Simulation summary

MnFeCo in P3m1 by LDA => lattice constant a 2.396 Å, c 5.883 Å, mass density 9.631 g/cm3, mean nearest-neighbor separation 2.371 Å
AlBN₂ in P6̄m2 by rVV10 => atomic volume 11.9 A^3/atom
Ba₂ZnN₂ in I4/mmm, (100) plane strained biaxially by -1% by PBEsol (remark: doubtful) => directional harmonic mean hole mass ⟨1/m_h*⟩⁻¹ 0.666 m_0
In₂AlP₂As in P3m1 by PBEsol => effective mass of electrons 0.06 m_0
Li₄Zn₂SiGeO₈ in Pm by r2SCAN (remark: doubtful) => directional harmonic mean hole mass ⟨1/m_h*⟩⁻¹ 2.864 m_0
BaCaZr₂O₆ in P4/mmm, lattice fixed to that of SrCaZr₂O₆ by LDA (remark: doubtful) => directional harmonic mean hole mass ⟨1/m_h*⟩⁻¹ 1.198 m_0
CsKSnCl₆ in I4̄m2 by PBEsol => lattice constant a 7.184 Å, c 10.16 Å, mass density 3.188 g/cm3, mean nearest-neighbor separation 2.702 Å
GaAlAs₂ in P3m1 by PET-MAD-S 1.6 (machine-learned potential) => atomic volume 22.9 A^3/atom
ZrPtS₄ in P2/m by HSE06@PBE => calculated band gap E_g 1.22 eV
PbSi₃C₄ in P3m1 by PBE => mass density 5.713 g/cm3, mean nearest-neighbor separation 1.922 Å, lattice constant a 3.249 Å, c 10.79 Å, ⟨d_NN⟩ (Pb site, 4-fold coordination) 2.191 Å
RhRu₂Al₃ in P3̄m1, lattice fixed to that of RhNi₂Al₃ by PBE => mean nearest-neighbor separation 2.540 Å, ⟨d_NN⟩ (Ru site, 8-fold coordination) 2.544 Å
boron orthophosphate in P1, (001) plane strained biaxially by -2% by PBEsol => first-shell O bond distance (max.) 1.651 Å, relative change in the (001) interplanar spacing 0.541 %
Zr3HfO8 in Pmm2, +1% uniaxial strain along [001] by r2SCAN => effective mass of electrons 0.89 m_0
high-temperature clinoenstatite (magnesium metasilicate), (001) plane strained biaxially by +3% by r2SCAN+rVV10 => calculated band gap E_g 5.27 eV; vs measured: unstrained MgSiO3 (enstatite, Pbca): band gap 8.8 eV (300 K, normal-incidence specular reflectance)
MgCd4S3Se2 in Cm, on the lattice of MgPb4S3Se2 by PBE => mean nearest-neighbor separation 2.530 Å, Cd-site bond distance averaged over the first neighbor shell 3.052 Å
LiLa₂FeO₆ in R3̄, (0001) plane strained biaxially by +1.2% by PBEsol => atomic volume 11.2 A^3/atom